{"formula": "KTaO3", "sg": "Pm-3m", "xc": "r2SCAN meta-GGA", "rigidity modulus [GPa]": 135, "elastic modulus (E) [GPa]": 334, "lab value": "shear modulus = 124 GPa, Young's modulus = 316 GPa"}
{"formula": "hexagonal Mn₅Ge₃(0001) on a trigonal ZrS₂(0001) substrate", "xc": "r2SCAN+rVV10", "remark": "this method failed a lab check: work of separation", "interfacial work of separation [J m⁻²]": 1.13}